{"formula": "Na5CuN2", "sg": "I4/mmm", "case": "at 4 GPa", "xc": "vdW-DF3-opt1", "density of states within about 0.2 eV of the Fermi level [states/eV per atom]": 0.358}